Computed values

According to r2SCAN with HSE06 band edges, Mn on C's site in cubic diamond (C) (remark: less sure for a partly filled d or f shell; the host's gap may be too narrow; this method missed its lab check) has an ε(0/+) − Ev of 1.60 eV, a donor ionization energy (0/+) of 3.70 eV, an acceptor ionization energy (−/0) of 3.13 eV and an Ec − ε(−/0) of 2.17 eV.
At the r2SCAN level, C on Si's site next to a vacancy of Si in diamond cubic Si (space group Fd-3m) (net spin 1 μB at charge +1 and 0 μB at charge 0) (remark: the spin is unsure; may be a broken-symmetry spin state; this method missed its lab check) shows an ε(0/+) − Ev of 0.06 eV and a donor ionization energy (0/+) of 0.71 eV.
According to r2SCAN+rVV10 + spin-orbit coupling, P substitutional at the S site of freestanding single-layer 1T-SnS2 (remark: such values missed their lab check) has an ε(+/2+) − Ev of -0.33 eV, an Ec − ε(+/2+) of 2.29 eV, a position of the +2/+1 defect transition level relative to E_vac of -7.44 eV, an ε(−/+) − Ev of 0.91 eV, an Ec − ε(−/+) of 1.04 eV and a position of the +1/-1 defect transition level relative to E_vac of -6.20 eV.
According to HSE06, the Ru interstitial (Ru_i) in greenockite (cadmium sulphide) (remark: a lower state may be missing; less sure for a partly filled d or f shell; this method missed its lab check) has an ε(+/2+) − Ev of 1.23 eV, an Ec − ε(+/2+) of 0.99 eV, an ε(0/+) − Ev of 1.93 eV and a donor ionization energy (0/+) of 0.30 eV.
According to rev-vdW-DF2, V in place of W in free-standing 2H-WS2 (monolayer) (remark: such values missed their lab check) has an acceptor ionization energy (−/0) of 0.52 eV, an Ec − ε(−/0) of 1.34 eV and a position of the 0/-1 defect transition level relative to E_vac of -5.41 eV.
According to r2SCAN with HSE06 band edges, C substituting for Y (C_Y) in cubic yttria (on the 24d site with 6 O neighbours at a mean 2.28 Å) (remark: the host's gap may be too narrow; this method missed its lab check) has an ε(−/+) − Ev of 3.55 eV and an Ec − ε(−/+) of 2.10 eV.
At the r2SCAN+rVV10 level, Cd substitutional at the Sn site of freestanding single-layer 1T-SnSe2 (remark: such values missed their lab check) shows an ε(+/2+) − Ev of 0.18 eV, an Ec − ε(+/2+) of 0.93 eV, a position of the +2/+1 defect transition level relative to E_vac of -6.16 eV, an ε(0/+) − Ev of 0.32 eV, a donor ionization energy (0/+) of 0.79 eV and a position of the +1/0 defect transition level relative to E_vac of -6.02 eV.
According to r2SCAN, an In monovacancy (V_In) in bixbyite indium(III) oxide (space group Ia-3, #206) (on the In site with 6 O neighbours at a mean 2.19 Å, net spin 0 μB at charge -1 and 1 μB at charge -2, in a metastable form at charge -1) (remark: one charge is never the lowest (negative U); a lower electronic state was found; less sure for a partly filled level; the host itself traps this carrier about as well; this method missed its lab check) has an ε(2−/−) − Ev of 0.45 eV and an Ec − ε(2−/−) of 1.22 eV.
According to HSE06, As substituting for Al (As_Al) in α-aluminium fluoride (space group R-3c, #167) (remark: the host's gap may be too narrow) has an ε(0/2+) − Ev of 3.85 eV, an Ec − ε(0/2+) of 6.68 eV, an ε(3−/2−) − Ev of 9.95 eV and an Ec − ε(3−/2−) of 0.59 eV.
According to HSE06 on r2SCAN geometries, interstitial Ru in amorphous Al2SiO5 (mean over cells' lowest sites) (remark: not checked against measurements; a learned potential made the glass) has an ε(2+/3+) − Ev of 1.39 eV, an ε(+/2+) − Ev of 2.62 eV, an ε(0/+) − Ev of 3.24 eV and an acceptor ionization energy (−/0) of 4.39 eV.
At the r2SCAN+rVV10 level, Ge_Se point defect in suspended monolayer 2H-WSe2 (remark: such values missed their lab check) shows an ε(2−/−) − Ev of 1.97 eV, an Ec − ε(2−/−) of -0.27 eV and a position of the -1/-2 defect transition level relative to E_vac of -3.38 eV.
At the r2SCAN+rVV10 + spin-orbit coupling level, O on S's site in free-standing monolayer 1T-PtS2 (remark: such values missed their lab check) shows an acceptor ionization energy (−/0) of 2.28 eV, an Ec − ε(−/0) of -0.26 eV and a position of the 0/-1 defect transition level relative to E_vac of -4.32 eV.
According to G₀W₀@r2SCAN + r2SCAN+rVV10 relaxation energies, Nb substituting for B (Nb_B) in hexagonal boron nitride (remark: less sure for a partly filled d or f shell; the host's gap may be too narrow; not converged with the cell's size; not checked against measurements) has an ε(2−/−) − Ev of 5.69 eV.
At the HSE06 level, Nb_Mo–V_Se complex in free-standing monolayer 2H-MoSe2 (remark: such values missed their lab check) shows an acceptor ionization energy (−/0) of 0.64 eV, an Ec − ε(−/0) of 1.33 eV and a position of the 0/-1 defect transition level relative to E_vac of -5.08 eV.
At the r2SCAN level, O interstitial in amorphous InGaZnO4 (cooling rate 3 K/ps) (at a site where it rests at charge 0 as a peroxide ion, with O bonded to Ga at 2.04 Å, Zn at 2.13 Å, In at 2.27 Å, and O bonded to In at 2.16 Å, In at 2.20 Å) (remark: a learned potential made the glass; not checked against measurements, and a related check on crystals missed; one site in one model; includes a lasting rearrangement of the glass) shows an ε(2−/0) − Ev of 0.72 eV.
According to r2SCAN+rVV10 with HSE06 band edges, the Cl interstitial (Cl_i) in 1T-hafnium disulphide (space group P-3m1, #164) (remark: a lower state may be missing; the guest may have taken a host atom's site) has an ε(−/+) − Ev of 1.35 eV and an Ec − ε(−/+) of 0.51 eV.